According to r2SCAN+rVV10, trigonal TbLiTe2 (P-3m1) has a hole mass (in the ab plane) of 0.31 m_e and a hole mass (along c) of 2.0 m_e.